non-crystalline SiO2 having 1.4 free OH groups per nm² of surface, one impact of a neutral 5 eV F atom, incidence along the surface normal, lateral distance 0.34 Å to the O atom 0.6 Å below the top and 1.46 Å to the Si atom 1.2 Å below the top, slab temperature 0 K, at peak projectile force by r2SCAN molecular dynamics (remark: the total energy wasn't well conserved; one trajectory, not a mean; a learned potential made the glass) => projectile's kinetic energy 1.27 eV
Si(100)-(2×1), with one H on each dimer atom, after adding 5.1 HF per nm², one impact of a neutral 25 eV Ar atom, normal impact, in-plane distance from the aim point 1.55 Å for F (height 0.4 Å) and 1.44 Å for Si (depth 0.5 Å), sample at 0 K, depths referenced to the topmost host atom, negative outward by r2SCAN molecular dynamics (remark: one trajectory, not a mean) => projectile's kinetic energy 32.3 fs into the simulation 15.73 eV, projectile's kinetic energy 39.9 fs into the simulation 12.43 eV, projectile's kinetic energy 93.1 fs into the simulation 4.75 eV, projectile's kinetic energy 201.8 fs into the simulation 1.21 eV, projectile's kinetic energy 327.3 fs into the simulation 2.04 eV, projectile's kinetic energy 423.6 fs into the simulation 2.16 eV
NH2- and NH-terminated a-Si3N4 (rearranged structure), one impact of a neutral 5 eV H atom, perpendicular incidence, aimed 0.1 Å off the highest Si atom, path 0.60 Å from H (0.7 Å above the top) and 0.66 Å from N (at the top), substrate at 0 K, depths from the host's highest atom, positive downward, negative above by r2SCAN molecular dynamics (remark: one trajectory, not a mean; a learned potential made the glass) => projectile's kinetic energy 12 fs into the simulation 1.96 eV, projectile's kinetic energy 15.6 fs into the simulation 1.32 eV, projectile's kinetic energy 67.9 fs into the simulation 0.94 eV, projectile's kinetic energy 123.2 fs into the simulation 0.32 eV, projectile's kinetic energy 165.7 fs into the simulation 0.89 eV, projectile's kinetic energy 230 fs into the simulation 1.05 eV